Simulation summary

Task: estimate the r2SCAN meta-GGA result for a neutral vanadium-on-bromine antisite defect (next to 3 V) in a sheet of V₂CdBr₆ (27-atom host supercell) (remark: not the ground state; doubtful).
Answer: E_vac − E_CBM 4.39 eV

Task: estimate the r²SCAN+D4 result for a sheet of InSiTe3 [P-31m] (2 layers).
Answer: E_vac − E_CBM 4.46 eV

Task: estimate the DFT-LDA result for a 2D form of monoclinic HfTeSe₄ [C2/m] (2-layer).
Answer: E_vac − E_CBM 4.94 eV

Q: What does DFT-LDA give for a sheet of HfSn2Se6 [R-3] (2 layers)?
A: The E_vac − E_CBM is 6.03 eV.

Q: What does r2SCAN meta-GGA give for the (010) surface of BeZnS2 [Pmn21] (21.7 Å film)?
A: The E_vac − E_CBM is 2.94 eV.

Q: What does HSE06 hybrid DFT give for phosphorus-site arsenic (As_P) in a sheet of NaAlP₂Se₆ (doped with 12.5% arsenic)?
A: The E_vac − E_CBM is 3.77 eV.

Q: What does DFT-LDA give for the (11-20) surface of CuInS2 [R3m] (5.8 Å film)?
A: The E_vac − E_CBM is 4.84 eV.
As measured, CuInS2 (chalcopyrite, I-42d) has an electron affinity of 4.04 eV.

Task: estimate the SCAN+rVV10 result for the (1 0 0) face of tetragonal Cs₂MgBr₄ [I4/mmm] (10.7 Å thick layer).
Answer: E_vac − E_CBM 1.64 eV

Q: What does r2SCAN meta-GGA give for a 2D form of monoclinic Mo₃Re₂S₇Te₃ [Cm] (1 ML) (remark: doubtful)?
A: The E_vac − E_CBM is 4.91 eV.

Task: estimate the PBEsol+D3(BJ) result for a slab model of the (101̄0) surface of NaSrBi (about 7 Å thick, orientation given in the ordered crystal's axes, with barium in place of the outermost strontium).
Answer: E_vac − E_CBM 2.47 eV

Q: What does HISS give for the (0 1 0) face of monoclinic YZrSe₃ [P2₁/m] (3.8 Å thick layer) (remark: doubtful: this k-mesh is coarse for a metal)?
A: The E_vac − E_CBM is 3.91 eV.

Task: estimate the r²SCAN+D3(BJ) result for a sheet of ThOHCl [R-3m] (1 layer).
Answer: E_vac − E_CBM 3.79 eV